Computed values

FeRh12Pt3 (P4/mmm) by r²SCAN -> abs(m_spin) on Fe (SOC) 3.38 μ_B, total m_s (with SOC) 4.59 μB per formula unit
La2CoSb4 (P-4m2) by r2SCAN+rVV10 -> abs(m_spin) on Co (SOC) 1.64 μ_B
Ba2ScIrO6 (Fm-3m) by r²SCAN -> abs(m_spin) on Ir (SOC) 0.71 μ_B, total m_s (with SOC) 1.72 μB per formula unit
MgMn2Sb4O12 (P1) by r2SCAN+U -> abs(m_spin) on Mn (SOC) 4.14 μ_B